Computed values

amorphous In-Ga-Zn oxide (In:Ga:Zn = 4:2:3), O atom (bonded to 2 In and 2 Zn; 3.62 Å from the defect) at interstitial H (charge -1; as a hydroxyl; nearest metals Zn at 2.4 Å, Zn at 2.6 Å, Ga at 2.7 Å, In at 2.8 Å and In at 2.8 Å) by HSE06 on r²SCAN geometries (remark: such values missed their lab check; a learned potential made the glass; metals trap two of the electrons, and in HSE06 such forms are almost never as stable as charge +1) => quadrupole coupling C_Q of ¹⁷O -2.11 MHz
amorphous InGaZnO4 (a-InGaZnO4), O atom (bonded to 4 Zn; 2.86 Å from the defect) at an O vacancy holding one H (charge -1; as H on metal; the missing O was bonded to 1 In, 1 Ga and 1 Zn; nearest metals Ga at 1.4 Å, In at 1.7 Å, Zn at 2.2 Å, Zn at 3.3 Å and In at 3.5 Å) by LAK on r²SCAN geometries (remark: such values missed their lab check; a learned potential made the glass; metals trap two of the electrons, and in HSE06 such forms are almost never as stable as charge +1) => quadrupole coupling C_Q of ¹⁷O 2.34 MHz
amorphous In-Ga-Zn oxide (In:Ga:Zn = 1:1:2), O atom (bonded to 2 In and 2 Zn at 1.88 to 2.41 Å), defect-free, quenched sample 5 by r²SCAN with semicore states (remark: such values missed their lab check; a learned potential made the glass) => quadrupole coupling C_Q of ¹⁷O -2.36 MHz
amorphous InGaZnO_x (In/Ga/Zn molar ratio 3/1/2), O atom (bonded to 2 In and 1 Zn; 3.13 Å from the defect) at an O vacancy (charge 0; the missing O was bonded to 2 In, 1 Ga and 1 Zn; nearest metals Ga at 1.5 Å, In at 1.9 Å, Zn at 2.0 Å, In at 2.6 Å and Ga at 3.0 Å) by LAK on r²SCAN geometries (remark: such values missed their lab check; a learned potential made the glass) => quadrupole coupling C_Q of ¹⁷O 3.53 MHz
amorphous InGaZnO_x (In/Ga/Zn molar ratio 5/1/3), O atom (bonded to 2 In and 1 Zn; to 2 In and 2 Zn without the defect; 1.77 Å from the defect) at interstitial H (charge -1; as a hydroxyl; nearest metals Zn at 2.6 Å, In at 2.8 Å, In at 2.9 Å, In at 3.1 Å and In at 3.1 Å) by r²SCAN (remark: such values missed their lab check; a learned potential made the glass; metals trap two of the electrons, and in HSE06 such forms are almost never as stable as charge +1; includes a lasting rearrangement of the glass) => quadrupole coupling C_Q of ¹⁷O 3.52 MHz, field-gradient asymmetry η 0.42
amorphous InGaZnO_x (In/Ga/Zn molar ratio 2/1/1), O atom (bonded to 3 In and 1 Zn at 1.98 to 2.48 Å), no defects, quench #3 by r²SCAN (remark: such values missed their lab check; a learned potential made the glass; the sign means little, as η is near 1) => quadrupole coupling C_Q of ¹⁷O -0.99 MHz, field-gradient asymmetry η 0.99
amorphous ternary oxide containing gallium and zinc in a mole ratio of 1 to 2, O atom (bonded to 1 Ga and 3 Zn at 1.87 to 2.16 Å), no defects, quench #1 by r²SCAN (remark: such values missed their lab check; a learned potential made the glass) => quadrupole coupling C_Q of ¹⁷O 3.31 MHz, field-gradient asymmetry η 0.62
amorphous InGaZnO_x (In/Ga/Zn molar ratio 1/2/1), O atom (bonded to 1 In, 1 Ga and 2 Zn; 3.77 Å from the defect) at interstitial H (charge -1; as a hydroxyl; nearest metals Zn at 2.4 Å, Ga at 2.5 Å, Zn at 2.6 Å, Ga at 2.7 Å and Zn at 2.7 Å) by LAK on r²SCAN geometries (remark: such values missed their lab check; a learned potential made the glass; it may ionize in a larger cell; metals trap two of the electrons, and in HSE06 such forms are almost never as stable as charge +1) => quadrupole coupling C_Q of ¹⁷O -2.21 MHz
amorphous ternary oxide containing indium and zinc in a mole ratio of 1 to 1, O atom (bonded to 3 In and 1 Zn; 3.29 Å from the defect) at interstitial H (charge -1; as a hydroxyl; nearest metals Zn at 2.4 Å, Zn at 2.6 Å, Zn at 2.7 Å, Zn at 2.7 Å and Zn at 2.9 Å) by HSE06 on r²SCAN geometries (remark: such values missed their lab check; a learned potential made the glass; it may ionize in a larger cell; metals trap two of the electrons, and in HSE06 such forms are almost never as stable as charge +1; includes a lasting rearrangement of the glass) => quadrupole coupling C_Q of ¹⁷O 2.08 MHz
amorphous Ga-Zn oxide (Ga:Zn = 2:1), O atom (bonded to 2 Ga and 1 Zn; 3.06 Å from the defect) at an O vacancy (charge 0; the missing O was bonded to 3 Ga; nearest metals Ga at 1.6 Å, Ga at 1.7 Å, Ga at 2.4 Å, Ga at 2.8 Å and Zn at 3.1 Å) by LAK on r²SCAN geometries (remark: such values missed their lab check; a learned potential made the glass; includes a lasting rearrangement of the glass; the sign means little, as η is near 1) => quadrupole coupling C_Q of ¹⁷O -4.02 MHz
amorphous InGaZnO_x (In/Ga/Zn molar ratio 1/3/2), O atom (bonded to 1 In, 1 Ga and 1 Zn at 1.86 to 2.16 Å), no defects, quench #3 by r²SCAN (remark: such values missed their lab check; a learned potential made the glass) => quadrupole coupling C_Q of ¹⁷O 5.26 MHz, field-gradient asymmetry η 0.24